r2SCAN+rVV10 gives the band of the O-H stretch of hydrogen-bonded OH bonded to Si (one mode per cell) at the reacting site before the step O-MoCl4* + N2H4 → O-MoCl3(NHNH2)* + HCl (earlier: MoCl5 binds at O-H and loses Cl as HCl) on α-cristobalite SiO2(101) with 4.9 single silanols per nm² (1.6 nm² cell) a d_avg of the bonds involved in the stretching mode of 0.969 angstrom, a Cartesian interatomic force constant along the bond of 45.4 eV/Å² and a length of the H···Cl hydrogen bond of 2.28 angstrom. r2SCAN+rVV10 predicts that the band of the O-H stretch of weakly hydrogen-bonded OH bonded to Ga (one mode per cell) at the reacting site after the step O-H* + AlMe3 → O-AlMe2* + CH4 on amorphous InGaZnO4 with 6.9 OH per nm² (1.2 nm² cell) (remark: one small patch, and a learned potential made the glass; the product may have lower forms) has a d_avg of the bonds involved in the stretching mode of 0.964 angstrom, a Cartesian interatomic force constant along the bond of 48.6 eV/Å² and a length of the H···C hydrogen bond of 2.48 angstrom. r2SCAN+rVV10 gives the band of the Si-O stretch of OH bonded to Si (2 modes per cell) at the reacting site before the step O-H* + MoO2Cl2 → O-MoO2Cl* + HCl on OH/H-terminated Si(100)-(2×1) (one of each per dimer, all OH on the same side of the dimer row) (1.2 nm² supercell) a d_avg of the bonds involved in the stretching mode of 1.667 angstrom and a Cartesian interatomic force constant along the bond of 23.4 eV/Å². r2SCAN+rVV10 predicts that the band of the free N-H stretch of hydrogen-bonded NH2 bonded to Hf and Si (the lower in wavenumber of 2 such; one mode per cell) at the reacting site after the step N-HfCl(NH2)2* + NH3 → N-Hf(NH2)3* + HCl (earlier: HfCl4 binds at N-H and loses Cl as HCl, then NH3 replaces the grafted group's Cl with NH2, releasing HCl (twice)) on β-Si₃N₄(0001) functionalized with NH₂ at 6.0/nm² and NH at 6.0/nm² (1.5 nm² supercell) (remark: the product may have lower forms) has a d_avg of the bonds involved in the stretching mode of 1.018 angstrom and a Cartesian interatomic force constant along the bond of 39.4 eV/Å².